Computed values

With PBEsol, we obtain for P-site Ge in Ca₃PCl₃ perovskite (1-in-4 replacement) (remark: doubtful: it includes the strain energy of another functional's geometry) a substitution energy E_sub of 2.88 eV.

With PBEsol, we obtain for Zn-site Li in rhombohedral K₄ZnAsP (space group R3m) (1-in-4 replacement) a substitution energy E_sub of 1.02 eV.

Calculations on C-site N (site 5 of 6) in trigonal TaSiC₂ (space group P3m1) (1-in-18 replacement) with PBEsol yield a substitution energy E_sub of -2.04 eV.

Calculations on C-site B in trigonal Zr₄Al₂CS (space group P3̄m1) (1-in-4 replacement) with PBEsol yield a substitution energy E_sub of 1.20 eV.